AsNbO4 [#2] by PBEsol → θ_D^el 389.8 K
Mg3SSeTe [#44] by PBE → θ_D^el 250.4 K
ScTaO4 [#119] by PBEsol → θ_D^el 428.0 K
SnS [#62] by PBEsol → θ_D^el 247.6 K; vs lab value: Debye temperature 270 K (orthorhombic, 80 K)
inverse spinel Mg2SnO4 [Imma] by PBE → θ_D^el 556.3 K
Y2PtZn [#123] by PBE → θ_D^el 249.5 K
LiPSe2 [C2/m] by PET-OMat-S (machine-learned potential) → θ_D^el 218.1 K
SrCeO3 [#156] by PBEsol+U → θ_D^el 334.5 K
Zn2SeTe [R3m] by r²SCAN → θ_D^el 251.0 K
Ga3AlAs2Sb2 [#8] by SevenNet-0 (machine-learned potential) → θ_D^el 224.3 K
GaAlSb2 [#115] by r2SCAN+rVV10 → θ_D^el 281.5 K
In2Al5PAs6 [Cm] by PET-OMAD-S+D3(BJ) (machine-learned potential) → θ_D^el 320.7 K
InP [#166] by PBEsol → θ_D^el 290.4 K; vs lab value: InP (zincblende, F-43m): Debye temperature 321 K (300 K)
HfNbC2 [P4/mmm] by LDA → θ_D^el 665.3 K
In5AsSb4 [#44] by SevenNet-0+D3(BJ) (machine-learned potential) → θ_D^el 150.6 K
Cd4MgSe5 [#119] by PBEsol → θ_D^el 189.7 K